wurtzite-structure GaN with 16.7% of its cation sites occupied by Y, (0001) film, in-plane biaxial strain +3%, a single quasi-random Ga<sub>40</sub>Y<sub>8</sub>N<sub>48</sub> configuration; DFT-r2SCAN (remark: not checked against measurements); k_t² 9.8 %
wurtzite-structure GaN with 50% of its cation sites occupied by Sc, (0001) film, in-plane biaxial strain -1%, a single quasi-random Ga<sub>24</sub>Sc<sub>24</sub>N<sub>48</sub> configuration; DFT (LDA) (remark: not checked against measurements); k_t² 22.6 %
wurtzite-structure GaN with 33.3% of its cation sites occupied by In, (0001) film, in-plane biaxial strain +3%, a single quasi-random Ga<sub>32</sub>In<sub>16</sub>N<sub>48</sub> configuration; DFT-r2SCAN (remark: not checked against measurements); k_t² 5.8 %
Y-substituted wurtzite Zn<sub>0.67</sub>Mg<sub>0.33</sub>O (cation-site fraction 4.17%) with compensating cation vacancies (cation-site fraction 2.08%), zero stress, one Zn<sub>29</sub>Mg<sub>16</sub>Y<sub>2</sub>O<sub>48</sub> special quasirandom structure (SQS); DFT (LDA) (remark: not checked against measurements); k_t² 16.3 %
wurtzite AlN with La on 16.7% of the cation sites, with the dopants confined to every second basal plane, stress-free, Al40La8N48 cell; r²SCAN+rVV10 (remark: this method missed its lab check); k_t² 3.6 %
wurtzite GaN with Zn on 4.17% of the cation sites and Sn on 4.17% of the cation sites, stress-free, one quasi-random Ga44Zn2Sn2N48 cell; DFT (LDA) (remark: not checked against measurements); k_t² 1.9 %
wurtzite GaN with Zn on 16.7% of the cation sites and Ti on 16.7% of the cation sites, (0001) film at +2% biaxial strain, one quasi-random Ga32Zn8Ti8N48 cell; DFT (LDA) (remark: not checked against measurements); k_t² 5.9 %
Zn-Zr co-doped wurtzite AlN with 16.7% Zn and 16.7% Zr on the cation sites, (0001) film, in-plane biaxial strain +1%, a single quasi-random Al<sub>32</sub>Zn<sub>8</sub>Zr<sub>8</sub>N<sub>48</sub> configuration; DFT-r2SCAN (remark: the same calculation in r2SCAN+rVV10 missed its lab check); k_t² 14.4 %
wurtzite AlN with Ca on 16.7% of the cation sites and Hf on 16.7% of the cation sites, (0001) film at 0% biaxial strain, one quasi-random Al32Ca8Hf8N48 cell; DFT (LDA) (remark: the same calculation in r2SCAN+rVV10 missed its lab check); k_t² 14.2 %
Li-V co-doped wurtzite AlN with 4.17% Li and 4.17% V on the cation sites, zero stress, one Al<sub>44</sub>Li<sub>2</sub>V<sub>2</sub>N<sub>48</sub> special quasirandom structure (SQS); DFT-PBEsol (remark: the same calculation in r2SCAN+rVV10 missed its lab check); k_t² 8.6 %
wurtzite-structure AlN with 12.5% of its cation sites occupied by B, zero stress, one Al<sub>42</sub>B<sub>6</sub>N<sub>48</sub> special quasirandom structure (SQS); DFT (LDA) (remark: the same calculation in r2SCAN+rVV10 missed its lab check); k_t² 6.0 %
hexagonal wurtzite AlN containing indium on 16.7% of cation sites, arranged as whole columns along [0001], relaxed lattice, Al<sub>40</sub>In<sub>8</sub>N<sub>48</sub> simulation cell; r²SCAN+rVV10 (remark: this method missed its lab check); k_t² 6.2 %
wurtzite GaN with Zn on 4.17% of the cation sites and Nb on 2.08% of the cation sites, stress-free, one quasi-random Ga45Zn2NbN48 cell; DFT-HSE06 (remark: not checked against measurements); k_t² 1.7 %
wurtzite-structure AlN with 4.17% of its cation sites occupied by Y, zero stress, one Al<sub>46</sub>Y<sub>2</sub>N<sub>48</sub> special quasirandom structure (SQS); DFT-r2SCAN (remark: the same calculation in r2SCAN+rVV10 missed its lab check); k_t² 7.3 %
w-AlN with 6.25% O on the anion sublattice and 2.08% compensating vacancies on the cation sublattice, (0001)-oriented film, +1% biaxial strain, Al<sub>47</sub>N<sub>45</sub>O<sub>3</sub> supercell; DFT (LDA) (remark: the same calculation in r2SCAN+rVV10 missed its lab check); k_t² 10.5 %
wurtzite Al0.75Sc0.25N with Mg on 6.25% of the cation sites and compensating vacancies on 2.08% of the N sites, stress-free, one quasi-random Al33Sc12Mg3N47 cell; DFT (LDA) (remark: the same calculation in r2SCAN+rVV10 missed its lab check); k_t² 23.1 %